Computed values

We ran r²SCAN+rVV10 on a surface In atom (bonded to 5 O, and to F of the adsorbate; 0.9 Å below the adsorbate-free surface's top heavy atom) beside reacted WF6 (split into F5W (on In and O) and F (on In)) on clean In₂O₃(111) (bixbyite, space group Ia-3) (0.56 nm⁻² coverage) (remark: other products may be lower) and found that its min. In-O bond distance is 2.12 angstrom, its longest In–O bond is 2.23 angstrom and its surface–adsorbate In–F bond length is 2.22 angstrom.